First-principles data

formula & case & method & remark & result \\
\hline
loss of one H atom from adsorbed CH3CH(CH3)NCHC to the surface, forming CH3C(CH3)NCHC* and H*, on Si-terminated CoSi2(111) & - & rev-vdW-DF2 & this method missed its lab check & activation energy from the adsorbed reactant 1.24 eV \\
amorphous In-Ga-Zn oxide (In:Ga:Zn = 10:1:1) & O atom (of a hydroxyl; neighbours In at 2.08 Å (which has 5 O), In at 2.13 Å (6 O); H at 0.970 Å; 0.97 Å from the defect) at interstitial H (charge +1; as a hydroxyl; nearest metals In at 2.5 Å, In at 2.7 Å, Ga at 2.7 Å, In at 2.8 Å and In at 2.9 Å) & r²SCAN & such values missed their lab check; a learned potential made the glass; includes a lasting rearrangement of the glass & ¹⁷O quadrupolar coupling constant C_Q -5.66 MHz; EFG asymmetry parameter η 0.80 \\
gaseous PtBr(CO) & name: bromo(carbonyl)platinum & ωB97M-V//ωB97X-D3(BJ) & - & cation energy change on optimisation from the neutral molecule's geometry -0.32 eV; E(anion, optimized) − E(anion, neutral geometry) -0.15 eV \\
CH2NH2(a) → CHNH2(a) + H(a) on the Cu(111) facet & - & rev-vdW-DF2 & not checked against measurements & energy of reaction with all species adsorbed separately 0.49 eV \\
a-InGaZnO (In:Ga:Zn = 3:1:2) & In atom (neighbours O at 2.05, 2.13, 2.17 and 2.18 Å; H at 1.84 Å; nearest metal Zn at 3.05 Å; 1.84 Å from the defect) at an O vacancy holding one H (charge 0; as H on metal; the missing O was bonded to 3 In; nearest metals In at 2.0 Å, In at 2.2 Å, In at 2.4 Å, Zn at 3.4 Å and Zn at 3.5 Å) & LAK on r2SCAN geometries & not checked against measurements; a learned potential made the glass; it may ionize in a larger cell; the isotropic part lacks core polarization; this form is never the stable one in HSE06 & ¹¹⁵In Fermi contact hyperfine coupling 802 MHz; smallest-magnitude eigenvalue of the In-115 hyperfine matrix 772 MHz; principal hyperfine parameter Aii of ¹¹⁵In (second largest in magnitude) 772 MHz; largest-magnitude principal value of the ¹¹⁵In hyperfine tensor 863 MHz \\
initially clean, siloxane-terminated α-quartz SiO2(0001) surface after adsorption of 4.9 HF molecules per nm² & 1.44 nm² supercell & HSE06//r2SCAN+rVV10 & a rebuilt layer, which a real surface needn't reach & shift of the vacuum level from the unmodified surface, relative to the potential deep in the slab -0.04 eV \\
tetragonal (P42/nmc) HfO2 co-doped with 6.25 at.% Gd and 6.25 at.% Ta (cation basis) & zero stress, one Hf28Gd2Ta2O64 special quasirandom structure (SQS) & r2SCAN+rVV10 & the tetragonal cell is distorted, and is tetragonal only on average & effective coordination number (ECN) of Gd 7.7; average first-shell bond length of Gd 2.337 Å; effective coordination number (ECN) of Hf 6.6; average first-shell bond length of Hf 2.134 Å; effective coordination number (ECN) of Ta 5.4; average first-shell bond length of Ta 1.975 Å \\
a-Al2O3/a-InGaZnO4 interface with a nearby oxygen vacancy & 0.4 Å into the amorphous Al2O3 from interface 2, total charge +1, reaction: H in the O vacancy → the vacancy + H on a nearby anion & r2SCAN + harmonic transition-state theory & one path at one site in one model; the products have a lower arrangement; only H's modes are counted; no tunnelling; not checked against measurements & KIE (kH/kD) of the reverse reaction at 125 °C 4.3; KIE (kH/kD) of the reverse reaction at 400 °C 2.4 \\
H/Si(100)-(2×1) at 1 ML coverage (one H on each dimerized Si) & band of the Si-H stretch of SiH bonded to three Si (4 modes per cell) at the reacting site before the step Si-H* + RuCp2 → Si-Ru(C5H5)* + CpH, 1.2 nm² surface cell & rev-vdW-DF2 & - & intensity-weighted band centre (harmonic) 2082 cm-1 \\
Pca2_1 ZrO2:Sc with 6.25% Sc on the cation sublattice and 1.56% compensating plus 3.12% uncompensated V_O on the O sublattice & fully relaxed (zero stress), one Zr30Sc2O61 SQS realization, single ferroelectric domain, Voigt axes 1 ∥ long lattice vector and 3 ∥ P counted from fluorite & DFT-LDA & not checked against measurements & piezo coefficient d33 -5.5 pm/V; piezo coefficient d31 0.9 pm/V; piezo coefficient d32 -2.7 pm/V; piezo coefficient d15 -1.1 pm/V; piezo coefficient d24 9.9 pm/V; substrate-clamped piezoelectric response d33,f along c -6.18 pm/V \\
gas-phase dissociation GeH3(NMe2) → GeH2(NMe2) + H & - & PBE0-D3(BJ)//ωB97X-D3(BJ) & not checked against measurements & bond dissociation energy D_0 3.19 eV \\
monoclinic hafnium dioxide & point defect Cd_Hf, energetically preferred configuration in each charge state & r²SCAN & not checked against measurements & E(0/2-) - E_VBM 0.45 eV; pressure coefficient of ε(0/-2) − EV 4 meV/GPa; rate of change with pressure of EC − ET for the (0/-2) level 1 meV/GPa \\